First-principles data

Within r²SCAN+rVV10, FrNa5P2 (No. 71) is found to have an electron effective mass m* of 0.13 m_e. Y12Co6Pt (No. 204) was studied in r²SCAN, where its minimum Co–Co interatomic distance equals 2.16 angstrom, its closest Y–Co contact distance equals 2.71 angstrom and its closest Y–Pt contact distance equals 3.39 angstrom. Within r²SCAN, Sc4InC2S (No. 187) (remark: metallic, and in good metals electrons carry most of the heat) is found to have an electronic part of the thermal conductivity at 300 K derived from the electrical resistivity via the W–F law of 20 W/mK, a Pugh ratio (K/G) of 1.45, a longitudinal acoustic velocity of 6.87 km s⁻¹, a transverse elastic wave velocity v_t of 4.12 km s⁻¹, an average speed of sound of 4.55 km s⁻¹, a Debye temperature T_D of 527 K and a minimum lattice thermal conductivity κ_min of 1.3 W/mK. Within r²SCAN, BaAu2Sn (No. 166) is found to have an average QTAIM atomic volume of Ba of 27.8 Å3, an average QTAIM atomic volume of Au of 28.8 Å3 and an average QTAIM atomic volume of Sn of 26.2 Å3. Within r²SCAN+rVV10, C4H6ClLiO6 (P-1) is found to have a splitting of the top two valence bands of 0.00 eV. Fe5Rh (No. 65) was studied in r²SCAN, where its CIELAB lightness L* equals 80, its CIE a* equals 0.00, its b* equals 5 and its chroma C* equals 5. Within r²SCAN, LaAuAsO (No. 129) is found to have an average partial charge on lanthanum by Bader partitioning of 2.01 e, an average partial charge on gold by Bader partitioning of -0.27 e, an average partial charge on arsenic by Bader partitioning of -0.39 e and an average partial charge on oxygen by Bader partitioning of -1.35 e. Within r²SCAN, YPtAl5 (P4/mmm) is found to have an unscreened free-carrier plasma energy ħω_p of 5.20 eV, a smallest principal value of unscreened ħω_p of 3.71 eV, a ħω of the lowest plasmon of 16.17 eV, an absorptance averaged over the solar spectrum in the opaque limit of 43 %, a luminous transmittance of a 10 nm thick film of 21 % and a bandwidth of hyperbolic dispersion of 0.00 eV. CoSO4 (Pnma) was studied in r²SCAN+U, where its band-gap shift per unit pressure equals -8.7 meV/GPa, its theoretical volumetric deformation potential of the energy gap equals 0.70 eV, its theoretical volume deformation potential of the minimum direct band gap equals 0.72 eV, its volume dependence of the magnetic moment, ∂ln m/∂ln V equals 0.04 and its bulk modulus equals 80.7 GPa. Sc2AgAu (No. 123) was studied in r²SCAN, where its average partial charge on scandium by Bader partitioning equals 1.61 e, its average partial charge on silver by Bader partitioning equals -1.35 e and its average partial charge on gold by Bader partitioning equals -1.86 e. Within r²SCAN, MgZr2In3 (No. 65) is found to have a C11 of 148 GPa, a C12 of 53.0 GPa, a C13 of 73.4 GPa, a C22 of 159 GPa, a C23 of 46.1 GPa and a C33 of 130 GPa. Within r²SCAN+U, KTP-type KCr(PO4)F is found to have a bulk modulus B of 87 GPa. Within r²SCAN, ordered Hf0.75Zr0.25N (No. 194) is found to have an average QTAIM atomic volume of Hf of 10.9 Å3, an average QTAIM atomic volume of Zr of 12.9 Å3 and an average QTAIM atomic volume of N of 12.0 Å3. Within r²SCAN, Ba2Au6Ge (No. 164) is found to have an atomic volume of 23.4 Å^3/atom. Within r²SCAN, Sc6C2ON2 (No. 12) is found to have an atomic volume of 13.1 Å^3/atom. Within r²SCAN+rVV10, NaLiTlCl3 (No. 11) is found to have an average QTAIM atomic volume of Na of 9.0 Å3, an average QTAIM atomic volume of Li of 3.5 Å3, an average QTAIM atomic volume of Tl of 31.3 Å3 and an average QTAIM atomic volume of Cl of 33.9 Å3.